Calculated properties

With DFT (PBE), we obtain for LaZrBi in P4/nmm a saturation magnetisation μ_0M_s of 0.04 T, an absolute DOS spin polarization at EF of 15 % and a ferromagnetic stabilization energy relative to the lowest competing magnetic order of 1 meV per magnetic atom.